Calculated properties

With HSE06, we obtain for an As DB with one Al, one Ga and one In back bond near the Al2O3/As-terminated In0.5Ga0.5As(001) interface (1.1 Å into the In0.5Ga0.5As from interface 1, the upper As-terminated (001) face of In0.5Ga0.5As against Al2O3, total charge 0, reaction: As• + H2 → As-H + H) (remark: one path at one site in one model; not checked against measurements) a ΔE(∞), reactants and products each at infinite separation of 1.73 eV.
Calculations on a 5-atom Nb cluster on bare GaN(10-10) (unreacted with the surface) with rev-vdW-DF2 (remark: the same calculation in r2SCAN+rVV10 missed its lab check; a larger cell may hold a lower, longer shape) yield a heaped or upright form energy, taken relative to the flat-lying form of 0.79 eV.
Calculations on one Cs atom on free-standing monolayer 1T-HfSe2 with one Se vacancy in the upper face with rev-vdW-DF2 on r²SCAN+rVV10 geometries (remark: the same calculation in r2SCAN+rVV10 missed its lab check; may not be converged) yield a ΔETS for atom permeation, referenced to the gas-phase atom of 2.84 eV and an ETS for penetration vs. adatom on the pristine sheet of 5.54 eV.
Calculations on the reaction Ir(C2H4)2(Cp)* + O* → Ir(C2H4)2* + cyclo[CH(O)CHCHCHCH]* on Ir(211) with harmonic transition-state theory on RPBE//rev-vdW-DF2 (remark: an adsorbate's ring lies on the surface, and has nearly left its metal; the barrier may be far too high, as the path may not begin at the reactant's lowest pose; only an estimate, as no saddle converged) yield a 200 °C forward rate constant per site at unit coverages, log10(k/s⁻¹) of -7.9, a 300 °C forward rate constant per site at unit coverages, log10(k/s⁻¹) of -4.0 and a 400 °C forward rate constant per site at unit coverages, log10(k/s⁻¹) of -1.3.
Calculations on a Zn atom (bonded to 4 O; 3.96 Å from the defect) at an O vacancy holding two H (charge 0; as two H on metals; the missing O was bonded to 2 Ga and 1 Zn; nearest metals Ga at 1.8 Å, Ga at 1.9 Å, Zn at 2.5 Å, Ga at 2.6 Å and Zn at 3.2 Å) in amorphous In-Ga-Zn oxide (In:Ga:Zn = 1:3:6) with r2SCAN (remark: such values missed their lab check; a learned potential made the glass) yield a ⁶⁷Zn quadrupolar coupling constant C_Q of -35.4 MHz and an EFG asymmetry parameter η of 0.59.
Calculations on V_O with added N near the a-Al₂O₃/a-InGa₃Zn₂O₈ interface (depth in a-Al₂O₃ = 5.2 Å, relative to interface 1) with HSE06 (remark: one site in one model; this method missed its lab check) yield an isotropic N-14 hyperfine coupling constant of the atom with the largest spin density, charge state +4 of 26.4 MHz.
With r²SCAN with HSE06 band edges + a polaron self-interaction correction, we obtain for a tin-on-selenium substitution (SnSe) in cubic ordered Mg₀.₁₂₅Zn₀.₈₇₅Se in F4̄3m (site 16e of an ordered alloy, 4 Zn neighbours, ⟨d⟩ = 2.47 Å, most favourable growth regime, elemental-referenced chemical potentials of 0 eV (Sn) and -1.7 eV (Se)) (remark: not checked against measurements) a defect formation energy ΔHD,q (q = -1, EF = EV) of 4.04 eV.
With detailed balance with unit sticking on rev-vdW-DF2, we obtain for CH₃CHO adsorbed on the (100) facet of NiAl with Al as the terminating layer (remark: this method missed its lab check on binding energies) a log10(k_des/s⁻¹) at 200 °C of -7.5, a log10(k_des/s⁻¹) at 300 °C of -3.1 and a log10(k_des/s⁻¹) at 400 °C of 0.0.
Calculations on thermal Ni ALD on Ni(111) (Ni(acac)2 + HCHO) (doses: 10 Pa for 2 s then 100 Pa for 10 s, with 5 s purges, acac: acetylacetonate) with a mean-field microkinetic model on rev-vdW-DF2 (worse than guessing on published processes) (remark: this model missed its lab check; may miss an oxide, with no Hubbard U; the model has no sink for the precursor's carbon, so any that stays limits growth; self-limited growth, with solid C favoured) yield a net growth per cycle (GPC) of Ni at 300 °C of 0.52 atoms/nm² and a net growth per cycle (GPC) of Ni at 400 °C of 0.35 atoms/nm².
Calculations on P-substituted Si site at the tetragonal MoSi₂(110)–β-Si₃N₄(0001) coincidence-lattice interface (most compressed Si site substituted (one solute per 0.53 nm²), 3:1 commensurate cells, misorientation 29.9°, Si₃N₄ strains 3.1% and 2.8%) with r2SCAN (remark: not checked against measurements; an idealized interface, with no sites tried inside the Si3N4) yield a solute segregation energy, referenced to a substitutional site in bulk MoSi₂ (negative values favour segregation) of 0.10 eV.
Calculations on a platinum-on-vanadium substitution (Pt_{V}) in trigonal V₂N (divanadium nitride) in P3̄1m (chemical-potential range limited by precipitation of the pure elements or by vacancies forming spontaneously, without other compounds as competing phases) with RPBE on r²SCAN geometries (remark: not checked against measurements) yield a solution energy of Pt under V-rich conditions, relative to bulk Pt of 2.98 eV and a solution energy of Pt under N-rich conditions, relative to bulk Pt of 1.71 eV.
Calculations on the reaction O-GaMe2* + H2O2 → O-GaMe(OMe)* + H2O (oxidant's insertion; following O-H* + GaMe3 → O-GaMe2* + CH4; the grafted Ga is bonded to one O and one OH of the surface) on (010)-oriented β-Ga₂O₃ with a hydroxylated surface, 5.8 terminal and 5.8 bridge-bonded OH per nm² (1.37 nm² supercell) with HSE06-D3(BJ)//r²SCAN+rVV10 (remark: not checked against measurements) yield an adsorption energy before reaction (negative if bound) of -0.88 eV, an E(separated products) − E(separated reactants) of -3.99 eV, an E(separated products, best site found) − E(separated reactants) of -4.07 eV, an E_rxn with the gaseous product still adsorbed, relative to the separated reactants of -4.68 eV and a ΔE_des of the gaseous product of 0.70 eV.
With r2SCAN, we obtain for Y at the Σ5 (001) twist GB in fcc Cu (Cu substitutional site, 2.8 Å off the boundary plane, 1 solute/0.64 nm²) (remark: this method missed its lab check) a dopant or impurity segregation energy, bulk Cu substitutional site as zero (negative if trapped) of -1.31 eV.
Calculations on selenium-doped BP (F-43m) with a dopant concentration of 6.7×10²⁰ atoms/cm³ (1.56% of the phosphorus replaced) (periodically doped with neutral impurities, r2SCAN cell parameters from before doping, excluding SOC) with HSE06 on r²SCAN geometries (remark: not checked against measurements) yield an rms electron–impurity matrix element times supercell volume at momentum transfer 0.69 Å⁻¹, 0.04 eV from the band edge of 6 eV Å³.
Calculations on N₂O adsorbate on the clean (111) surface of aluminum (0.91 intact molecules per nm²) with r²SCAN+rVV10 (remark: at best metastable, as a reacted form is lower in r2SCAN+rVV10) yield a surface distortion energy of 0.28 eV, an adsorbate distortion energy of 4.78 eV, an interaction energy (E_int) of the distorted fragments, adsorbate and surface of -6.46 eV, a non-local dispersion part of the adsorption energy of -0.17 eV, a change in zero-point vibrational energy on adsorption of -0.03 eV and an ω_max of the adsorbate (harmonic) of 1083 1/cm.
Calculations on an O atom (neighbours In at 2.07 Å (which has 5 O), In at 2.16 Å (5 O), In at 2.19 Å (6 O)) in amorphous In-Zn-O with In:Zn = 1:2 (pristine, quenched model 6, 1 eV broadening, energies calibrated against the measured ZnO peak) with LAK with a full core hole on r²SCAN geometries (remark: not checked against measurements; a learned potential made the glass) yield an O K-edge absorption intensity at the top of peak 1 of 2 (as a cross section) of 0.93 Mb and a maximum cross-section σ_max of O K-edge absorption peak 2 of 2 of 0.83 Mb.
With r²SCAN+rVV10, we obtain for a restructured amorphous Al₂O₃ surface bearing OH groups following uptake of 1.8 HF per nm² (1.11 nm² supercell) (remark: a rebuilt layer, which a real surface needn't reach; one patch of a glass that a learned potential made) a modification-induced vacuum level shift, measured against the potential deep inside the slab of 0.45 eV.
With r²SCAN+rVV10, we obtain for strontium-doped HfO₂ in the polar Pca2_1 phase, Sr on 6.25% of cation sites with compensating V_O on 3.12% of O sites ((111) thin film, in-plane biaxial strain 0%, one Hf₃₀Sr₂O₆₂ quasirandom supercell, homogeneous ferroelectric switching along the Pbcm path in which O²⁻ penetrates the cation planes) (remark: this method missed its lab check; real films switch at far lower fields) a theoretical intrinsic coercivity from the steepest slope of the polarization-reversal path, forward of 19.0 MV/cm and a homogeneous-switching coercive field from the path's steepest slope, backward of 18.1 MV/cm.
With PBE0-D3(BJ)//ωB97X-D3(BJ), we obtain for the gas-phase dissociative ionization e⁻ + Se(NH2)(NEt2) → Se(NEt2) + NH2⁺ + 2 e⁻ (remark: not checked against measurements) a thermochemical threshold Eth(0 K) of 13.21 eV.
With HSE06 on r²SCAN geometries, we obtain for a Zn atom (bonded to 3 O; to 4 O without the defect; 2.72 Å from the defect) at an O vacancy holding two H (charge 0; as two H on metals; the missing O was bonded to 2 Ga and 1 Zn; nearest metals Ga at 1.7 Å, Zn at 2.6 Å, Ga at 2.6 Å, Ga at 3.1 Å and Ga at 3.1 Å) in amorphous multicomponent oxide with In, Ga and Zn cations in a mole ratio of 1:2:1 (remark: such values missed their lab check; a learned potential made the glass; includes a lasting rearrangement of the glass) a ⁶⁷Zn quadrupolar coupling constant C_Q of 45.3 MHz.
With HSE06-D3(BJ) on r²SCAN+rVV10 geometries, we obtain for an isolated B atom on unsupported monolayer WS₂ (1H phase) with one upper-surface S vacancy (remark: barely checked against measurements) a BE at the most stable site (vs. gas-phase atom, positive if bound) of 5.42 eV and a relative stability vs an adatom on the pristine sheet at the deepest site (negative = more stable) of -3.27 eV.
Calculations on cleavage through a sheet of Cr on Co sites in the (0001) plane of Co in P63/mmc (4.78 Cr per nm² or 1 per 4 primitive cells of the plane, neutral cell, cut between atomic planes 1.98 Å apart) with r²SCAN on rescaled PBEsol geometries (remark: not checked against measurements) yield an energy per unit cross-sectional area to cleave into two relaxed surfaces of 4.29 J m-2.
Calculations on the reaction HCOOH* → HCO* + OH* on Mo(110) precovered with 2.3 acac per nm² (1.75 nm² cell, acac: acetylacetonate) with harmonic transition-state theory on RPBE//rev-vdW-DF2 (remark: the layer has a lower arrangement that the search missed; the reactant is unbound in this method, so this means little) yield a base-10 logarithm of the forward reaction rate constant in s⁻¹ at 200 °C of 6.2, a base-10 logarithm of the forward reaction rate constant in s⁻¹ at 300 °C of 7.4 and a base-10 logarithm of the forward reaction rate constant in s⁻¹ at 400 °C of 8.2.
Calculations on Ti(NMe2)4 adsorbed on bare rutile TiO2(110) (0.87 intact molecules per nm²) with rev-vdW-DF2//r²SCAN+rVV10 (remark: not checked against measurements; partly dissociated, with a bond stretched by over 18%; depends on the slab's thickness; at best metastable, as a reacted form is lower in r2SCAN+rVV10) yield an E_ads (negative for stable adsorption) of -1.09 eV.
Calculations on diffusion of interstitial cadmium in hexagonal Pd₂Si (palladium silicide) in P6̄2m with r2SCAN yield a Bader charge on Cd in the most stable configuration of 0.39 e, a local magnetic moment on Cd in the most stable configuration of 0 μB, a ΔV_rel (ground state) of 22.5 Å³, a minimum Cd-Pd distance in the ground state of 2.59 Å and a minimum Cd-Si distance in the ground state of 2.75 Å.
Calculations on CHCHCHC* → C₂H₂* + CHC* on the Si/Ti-terminated C54-TiSi₂(131) surface, indexed with a < b < c with harmonic transition-state theory on r²SCAN+rVV10//rev-vdW-DF2 (remark: the same calculation in rev-vdW-DF2 missed its lab check on barriers) yield a base-10 logarithm of the forward reaction rate constant in s⁻¹ at 200 °C of -6.5, a base-10 logarithm of the forward reaction rate constant in s⁻¹ at 300 °C of -3.0, a base-10 logarithm of the forward reaction rate constant in s⁻¹ at 400 °C of -0.5 and a log₁₀(k_−1/s⁻¹), reverse step, per site with θ = 1 for each reacting adsorbate, T = 300 °C of 0.2.
Calculations on substitutional Sb on the S site in freestanding 1T-PtS₂ monolayer with rev-vdW-DF2 (remark: not checked against measurements) yield a neutral-defect formation energy with μ_Sb from solid Sb and μ_S from α-S of 1.24 eV.
With RPBE, we obtain for a Ga dangling bond back-bonded to three N atoms near the interface of SiO₂ on the polar faces of GaN (0.7 Å into the GaN from interface 1, the Ga face, (0001), of GaN against SiO2, total charge 0, reaction: Ga-Cl + H2O → Ga-OH + HCl) (remark: one path at one site in one model; not checked against measurements) an Ea,fwd of 1.97 eV, a reverse barrier of 0.32 eV and a reaction energy ΔEr (EFS − EIS) of 1.65 eV.
With r²SCAN+rVV10, we obtain for lithium- and gallium-codoped wurtzite ZnO, with 16.7% and 16.7% of cation sites occupied, respectively (zero stress, single Zn₃₂Li₈Ga₈O₄₈ SQS, homogeneous polarization switching via the nonpolar h-BN-like phase) (remark: this method missed its lab check; real films switch at far lower fields) a theoretical intrinsic coercivity from the steepest slope of the polarization-reversal path, forward of 13.1 MV/cm and a homogeneous-switching coercive field from the path's steepest slope, backward of 13.7 MV/cm.
Calculations on an N vacancy with added 2 H near the interface of Si3N4 on the polar faces of GaN (1.4 Å into the GaN from interface 1, the Ga face, (0001), of GaN against Si3N4) with HISS (remark: one site in one model; shallow levels aren't counted; the passivant doesn't stay bonded at the defect; its depth differs with its charge) yield a lowest-energy charge state with the Fermi level at the GaN valence band edge of 3 e and a thermodynamically stable charge state at EF = E_CBM in GaN of -1 e.
With r²SCAN on r²SCAN+rVV10 geometries, we obtain for an F atom (bonded to Si; F-Si 1.64 Å) of intact adsorbed SiF4 on OH-terminated m-HfO₂(001) (7.6 bridging OH nm⁻²) (at a coverage of 0.95/nm²) a Bader atomic charge q(F) in the electronic ground state of -0.85 e, a Bader charge on F in the core-hole state, including the charge of the hole of -0.02 e and a Bader electrons gained by the adsorbate upon core-hole creation (overestimates the charge transfer) of 0.11.
Calculations on the elementary step Al(CH₃)Cl₂* → Al(CH₃)Cl* + Cl* at the Al/Ru-terminated (110) surface of RuAl with harmonic transition-state theory on r²SCAN+rVV10//rev-vdW-DF2 (remark: the same calculation in rev-vdW-DF2 missed its lab check on barriers; the slab's lower magnetic state isn't used) yield a base-10 logarithm of the forward reaction rate constant in s⁻¹ at 200 °C of 11.9, a base-10 logarithm of the forward reaction rate constant in s⁻¹ at 300 °C of 12.0, a base-10 logarithm of the forward reaction rate constant in s⁻¹ at 400 °C of 12.1, a log₁₀(k_−1/s⁻¹), reverse step, per site with θ = 1 for each reacting adsorbate, T = 300 °C of 11.3 and a log10 of the reaction probability per gas-surface collision at 300 °C of 0.0.